Calculated properties

crystal, space group, system, functional, "electronic band gap used (HSE06 hybrid functional, spin-orbit effects included) [eV]"
TlTeI3, P2_1/c, "temperature: 900, bands: hse06, carriers: holes, doping: 19", r2SCAN's bands fitted to HSE06's (with spin-orbit coupling), 1.45
SrCa(O2)2, C2, -, r2SCAN's bands fitted to HSE06's (with spin-orbit coupling), 5.12
TlIn5S6, P2_1/m, -, r2SCAN's bands fitted to HSE06's (with spin-orbit coupling), 1.62
Li2CdO2, P-3m1, -, r2SCAN's bands fitted to HSE06's (with spin-orbit coupling), 3.63
BiScSe3, P2_1/m, -, r2SCAN's bands fitted to HSE06's (with spin-orbit coupling), 0.84
MgHgZn2Se4, I-42m, -, r2SCAN's bands fitted to HSE06's (with spin-orbit coupling), 1.87
beta-NaFeO2-type CdGeN2, -, -, r2SCAN's bands fitted to HSE06's (with spin-orbit coupling), 2.31
Bi2OS2, P4/nmm, "temperature: 900, bands: hse06, carriers: holes, doping: 19", r2SCAN's bands fitted to HSE06's (with spin-orbit coupling), 0.58
chalcopyrite AgGaS2, I-42d, -, r2SCAN's bands fitted to HSE06's (with spin-orbit coupling), 2.24
MgZnTeSe, Pca2_1, "temperature: 900, bands: hse06, carriers: electrons, doping: 19", r2SCAN's bands fitted to HSE06's (with spin-orbit coupling), 2.54
ZrI2, R3m, -, r2SCAN's bands fitted to HSE06's (with spin-orbit coupling), 0.78
CuCd2AlS4, I-4, -, r2SCAN's bands fitted to HSE06's (with spin-orbit coupling), 2.20
CsAgTe3, C2/c, -, r2SCAN's bands fitted to HSE06's (with spin-orbit coupling), 0.70
Tl2SiSe3, P-1, -, r2SCAN's bands fitted to HSE06's (with spin-orbit coupling), 1.95
Bi2GeTe4, R-3m, -, r2SCAN's bands fitted to HSE06's (with spin-orbit coupling), 0.08
hexagonal Al4SiC4, -, -, r2SCAN's bands fitted to HSE06's (with spin-orbit coupling), 1.93
Mg3SeS2, C2/c, "temperature: 900, bands: hse06, carriers: holes, doping: 19", r2SCAN's bands fitted to HSE06's (with spin-orbit coupling), 3.28
Cu2InGaO4, P-3m1, -, r2SCAN's bands fitted to HSE06's (with spin-orbit coupling), 1.86
Ga4Sb3As, P-43m, -, r2SCAN's bands fitted to HSE06's (with spin-orbit coupling), 0.27
Mg2CdZn2Te5, I-4m2, -, r2SCAN's bands fitted to HSE06's (with spin-orbit coupling), 2.03
Li2SiS3, Cmc21, -, r2SCAN's bands fitted to HSE06's (with spin-orbit coupling), 4.15
Cu2CdGeTeS3, Cm, -, r2SCAN's bands fitted to HSE06's (with spin-orbit coupling), 1.21
Li2HgSnTe4, I-42m, -, r2SCAN's bands fitted to HSE06's (with spin-orbit coupling), 0.98
CuGaSeS, Cc, "temperature: 300, bands: hse06, carriers: electrons, doping: 19", r2SCAN's bands fitted to HSE06's (with spin-orbit coupling), 1.73